compound & symmetry & theory & density of states within about 0.4 eV of the Fermi level [states/eV per atom] & spin polarisation near the Fermi level [%] & largest spin moment on one atom [μB] \\
\hline
Eu2Hf2O7 & Fd-3m & EV93 & 0.588 & 99.02 & 6.052 \\